Relaxed structures from a DFT study of these cases:
- cleavage on the (100) plane of BaTiO3 (P4mm); tetragonal perovskite structure, cut between atomic planes 1.99 Å apart, with Ti and O outermost on one side and Ba and O on the other
- the (100) surface of BaTiO3 (P4mm); tetragonal perovskite structure, cut between atomic planes 1.99 Å apart, with Ti and O outermost on one side and Ba and O on the other

They can include metastable forms, forms that only their symmetry keeps from distorting, and reference structures, such as a clean host or a free molecule. Many lattices were held, and may come from another functional. Learned potentials proposed many of the starting structures, and made any amorphous part.

A slab (4 Ba, 12 O and 4 Ti atoms), relaxed in r2SCAN with the first 5 atoms held:
20
Lattice="3.9714 0 0 0 4.1182 0 0 0 26.4" pbc="T T F"
O 0 1.965 12.207
Ti 1.986 2.134 12.207
O 1.986 3.952 12.207
O 1.986 1.965 14.193
Ba 0 4.117 14.193
Ba 0.001 0.011 6.349
O 1.988 1.954 6.301
O 0.002 1.965 8.213
Ti 1.986 2.117 8.189
O 1.987 3.976 8.198
O 1.987 1.966 10.231
Ba 0.001 4.116 10.248
O 0.038 1.955 16.176
Ti 1.923 2.137 16.158
O 1.994 3.945 16.172
O 2.007 1.959 18.167
Ba 3.954 4.102 18.26
Ti 1.917 2.121 20.035
O 2.018 3.888 20.132
O 0.082 1.915 20.174
